DFT results

crystal, space group, case, method, remark, result, experiment
Co1 Ni2 Sn1, No. 225, -, optB88-vdW, -, heat of formation 0.08 eV/atom, -
β-MgCl2, P-3m1, -, rVV10, -, B0 25 GPa, -
Au1 Pt1, No. 187, -, PBE, -, atomic volume 16.7 Å³/atom, -
zinc-blende CdSe, F-43m, at 8 GPa, GW (G0W0@PBE), -, calculated minimum vertical band gap 1.575 eV, "CdSe (sphalerite, F-43m) at ambient pressure: band gap 1.7 eV (300 K, direct)"
As1 Ga2 N1, No. 156, -, PET-MAD-S 1.6 (machine-learned potential), -, atomic volume 16.7 Å³/atom, -
As1 O4 V1, No. 63, -, WC, doubtful: it includes the strain energy of another functional's geometry, heat of formation -1.58 eV/atom, -
hcp scandium, -, -, PBE, -, N(E) within ~0.2 eV of EF 2.016 states/eV per atom; mean magnitude of the group velocity on the Fermi surface 2.286 10⁵ m/s, -
LuTaO4, P-4m2, -, r²SCAN, doubtful, me* 0.72 m₀, -
Cu1 Mg1 O2, No. 187, -, LDA, doubtful: it includes the strain energy of another functional's geometry, heat of formation -1.90 eV/atom, -
Pd1 Pt3 Si4, No. 6, -, LAK, -, calculated band-gap energy 0.00 eV, -
B8 Nb1 Ta1 Ti2, No. 47, -, PET-OMat-S (machine-learned potential), -, atomic volume 8.9 Å³/atom, -
MoCoAl10, R-3, -, LAK, -, N(E) within ~0.4 eV of EF 0.428 states/eV per atom, -